First-principles data

- La2PPt2Sb [#156]: DFT (r2SCAN) near-Fermi-level density of states (DOS, window half-width ≈ 0.4 eV) 0.367 states/eV per atom
- CdSeTe4Zn4 (100) surface [#44], 4.3 Å thick: hybrid DFT (HSE06) calculated direct band gap 3.118 eV
- PbSeSn4Te4 [#139]: DFT (r2SCAN) lattice parameter a 4.463 Å, lattice parameter c 31.97 Å, ρ 6.632 g cm⁻³, average nearest-neighbor distance ⟨dNN⟩ 3.133 Å, average distance d_avg from Se to the 6 nearest atoms 3.130 Å
- La3N6Ti2 (101) surface [#139], 7.7 Å thick: r2SCAN+SOC (remark: doubtful: it includes the strain energy of another functional's geometry) surface energy σ 1.25 J/m²
- Mo3ReSn4W4 [#38]: DFT (r2SCAN) ρ 12.57 g cm⁻³, average nearest-neighbor distance ⟨dNN⟩ 2.736 Å, lattice parameter a 4.499 Å, cell parameter along the b axis 4.499 Å, lattice parameter c 21.99 Å, average distance d_avg from Mo to the 13 nearest atoms 2.928 Å
- Ag2BaHfSe4 [#23]: DFT (r2SCAN) harmonic mean of the directional hole effective masses 0.364 mₑ
- GeNdSc [#139]: DFT (r2SCAN) volume per atom 24.9 Å³ per atom
- Al3Cu2Ir2Ni [#35], neutral antisite Ir on the Cu sublattice, 32 atoms/cell: DFT (r2SCAN) mean outward relaxation of the nearest neighbours around the defect 0.023 Å, maximum change in position of a host atom 0.148 Å
- CuInLu [#189]: hybrid DFT (HSE06) (remark: doubtful) near-Fermi-level density of states (DOS, window half-width ≈ 0.2 eV) 0.310 states/eV per atom
- BeNaP (11-20) surface [#187], 9.1 Å thick: mTASK ionization potential (IP) 3.99 eV
- Ba2BiLi2Sb (11-20) surface [#187], 9.8 Å thick: r2SCAN+D4 (remark: doubtful: it includes the strain energy of another functional's geometry) surface energy σ 0.70 J/m²
- Ga12Sc3Zr [#123]: r2SCAN+rVV10 near-Fermi-level density of states (DOS, window half-width ≈ 0.4 eV) 0.337 states/eV per atom
- CuPd4Sn (010) surface [#12], 17.2 Å thick: DFT (r2SCAN) calculated bandgap energy 0.00 eV
- In3Ir2Mg3Rh [#189], neutral antisite In on the Ir sublattice, relative to the pure elements, supercell of 27 atoms: optB88-vdW (remark: doubtful: it includes the strain energy of another functional's geometry) formation energy 1.12 eV
- Ca5Bi2O2 [P4/mmm]: SevenNet-0 (machine-learned potential) volume per atom 24.8 Å³ per atom
- Hg4Mg8SSe4Te7 [#156]: MACE-MPA-0 (machine-learned potential) E_form -0.73 eV atom⁻¹
- CuGaGeZr6 [#174]: PBEsol+DMFT largest persistent d-electron local moment in the paramagnet 0.006 μB, largest instantaneous d-shell moment m_inst 0.521 μB, mass enhancement factor 1.000
- MnNb3Se6 [#182], substitutional Sb on the Nb site (site 2 of 2), sublattice concentration 1/12: hybrid DFT (HSE06) near-Fermi-level density of states (DOS, window half-width ≈ 0.4 eV) 0.295 states/eV per atom, net magnetic moment of the simulation cell (spin only) 17.61 μB, highest spin magnetic moment among all atomic sites 4.369 μB
- Ag2As2Si (110) surface [#122], 7.2 Å thick: hybrid DFT (HSE06) EA 3.80 eV
- Ga5InSe5Te, ultrathin sheet: DFT-LDA (remark: doubtful) EA 4.25 eV
- CoCu4Pt2 (100) surface [#71], 4.0 Å thick: DFT (PBEsol) surface energy σ 2.12 J/m²
- Mo6TaTi2 (010) surface [#12], 19.8 Å thick: r2SCAN+SOC near-Fermi-level density of states (DOS, window half-width ≈ 0.2 eV) 0.869 states/eV per atom
- Ga6N2As3Sb [Pmm2]: DFT (r2SCAN) E_form -0.23 eV atom⁻¹
- Co2PSiY [#107], substitutional Ni on the Co site, sublattice concentration 1/10: HSEsol near-Fermi-level density of states (DOS, window half-width ≈ 0.4 eV) 0.278 states/eV per atom, electron spin polarization in an energy window around EF 4.47 %, net magnetic moment of the simulation cell (spin only) 8.038 μB, highest spin magnetic moment among all atomic sites 1.066 μB
- 6H-Ba4O9Ta2 [#176], substitutional Ge on the O site (5-fold site), sublattice concentration 1/18: hybrid DFT (HSE06) mean dopant-site bond length (CN = 2) 2.396 Å, relative variation of the volume per atom 1.259 %
- Ag2Ta3 [#69]: vdW-DF3-opt1 near-Fermi-level density of states (DOS, window half-width ≈ 0.4 eV) 0.595 states/eV per atom
- BiZr8 [#139], neutral missing Zr atom (next to 1 Bi and 11 Zr), 27 atoms/cell: TASK near-Fermi-level density of states (DOS, window half-width ≈ 0.4 eV) 0.995 states/eV per atom
- InO4Ta [#109], neutral missing O atom (next to 2 In and 1 Ta), 24 atoms/cell: RS-DDH calculated widest gap in the density of states around EF 2.913 eV, calculated energy gap between occupied and unoccupied states 2.913 eV
- Cl2NbSe2 [#2], ultrathin sheet, 2-layer: TASK ionization potential (IP) 5.38 eV
- In3IrRh2, (010)-oriented slab, approx. thickness: 13 Å, orientation: {110} (parent cubic basis): LDA (VWN) calculated bandgap energy 0.00 eV
- DyNiSi2 [Cmcm]: hybrid DFT (HSE06) (remark: not the ground state) calculated bandgap energy 0.00 eV
- BiInO3 [R3c], (11-20) surface, 8.8 Å film: HISS+SOC calculated direct band gap 4.019 eV